AsBa4Bi2H4Mg4Sb in Pm, monoclinic by LDA -> calculated band gap 0.79 eV
AlGaSe3 in Cmc21, orthorhombic, nanosheet, layer count 2 by rVV10 -> calculated band gap 1.61 eV
(100)-oriented AlCu2InS2Se2 surface in C2, monoclinic, 8.3 Å thick by r2SCAN -> calculated band gap 1.14 eV
C3Ca4Fe4NP4 in I4mm, tetragonal by HSE06 -> calculated band gap 0.00 eV
CdCu3Mg2Y3 in Amm2, orthorhombic by r2SCAN -> calculated band gap 0.00 eV
I3InK in R3, rhombohedral by HISS+SOC -> calculated band gap 1.52 eV
(11-20)-oriented CdHg2Se5Zn2 surface in R3m, rhombohedral, 4.2 Å thick by HISS -> calculated band gap 2.83 eV
(100)-oriented Ga3LaPt surface in I4mm, tetragonal, 4.3 Å thick by HSE06 -> calculated band gap 0.00 eV
Ta2Si in Pnma by HSE06 -> calculated band gap 0.00 eV [measured: Ta2Si (I4/mcm): band gap = 0 eV (metallic, no gap)]
(100)-oriented As2MnPdSr surface in I-4m2, tetragonal, 4.2 Å thick by HSE06 -> calculated band gap 0.00 eV
CoRuPt2Ni6Al6 in Imm2 by LDA -> calculated band gap 0.00 eV
BiFS in P3m1, trigonal, nanosheet, layer count 3 by HSE12 -> calculated band gap 1.03 eV